Computed values

CsPb₂I₅ (102) surface (I4/mcm)
functional: r²SCAN+rVV10
surface energy: 0.22 J/m²

Sr₂WO₅ (102) surface (Pnma)
functional: r2SCAN
surface energy: 0.79 J/m²

Ta₃B₂ (301) surface (P4/mbm)
functional: r2SCAN
surface energy: 3.54 J/m²

CuRhTe₄ (100) surface (P2/m)
functional: r²SCAN+rVV10
surface energy: 0.39 J/m²

MnCoB (103) surface (Fmmm)
functional: r2SCAN
surface energy: 2.44 J/m²

Ta₂NbRh₃ (310) surface (Pmma)
functional: r2SCAN
remark: perhaps lowered by a distortion
surface energy: 2.49 J/m²

Hg₄Te₃Se (102) surface (I-42m)
functional: r²SCAN+rVV10
surface energy: 0.27 J/m²

Zn₂Sn₂AsP₃ (310) surface (C2)
functional: r2SCAN
remark: may be polar
surface energy: 0.88 J/m²

Ti6HgBi (Pm-3), (110) surface
functional: r2SCAN
surface energy: 1.72 J/m²

half-Heusler NbCoSb (110) surface (F-43m)
functional: r2SCAN
surface energy: 1.10 J/m²

Mg2GeO4 (Pnma), (100) surface
functional: r2SCAN
surface energy: 1.14 J/m²

Gd24InGa7O48 (Cm), (111) surface
functional: r2SCAN
remark: may be polar
surface energy: 1.31 J/m²

Pd₄GaGe (001) surface (Pnma)
functional: r2SCAN
surface energy: 1.36 J/m²

Sb₂OF₈ (010) surface (P2/c)
functional: r²SCAN+rVV10
surface energy: 0.15 J/m²

calcium cyanamide (01-12) surface (R-3m)
functional: r²SCAN+rVV10
surface energy: 0.59 J/m²

Ba₁₁In₆O₃ (101) surface (I4/mcm)
functional: r2SCAN
surface energy: 0.54 J/m²

Na₅InS₄ (001) surface (P2₁/m)
functional: r2SCAN
surface energy: 0.35 J/m²

FeCo₂Sn₃ (001) surface (Pmma)
functional: r2SCAN
surface energy: 1.06 J/m²

Pb₁₆PtZr₁₂Ti₃O₄₈ (101) surface (P1)
functional: r2SCAN
remark: perhaps lowered by a distortion
surface energy: 1.03 J/m²

zinc-blende GaAs (F-43m), (311) surface
functional: r2SCAN
surface energy: 0.90 J/m²
experiment: GaAs (zinc-blende, F-43m): surface energy 0.86 J/m² ((110) face)

Nb₄CrSi₃ (110) surface (I4/mcm)
functional: r2SCAN
surface energy: 2.39 J/m²

Sr2CdWO6 (P21/c), (011) surface
functional: r2SCAN
surface energy: 1.12 J/m²

FeCo₃ (331) surface (Fm-3m)
functional: r2SCAN
surface energy: 2.62 J/m²

In₅Bi₂Te (021) surface (Cm)
functional: RPBE
remark: perhaps lowered by a distortion
surface energy: 0.18 J/m²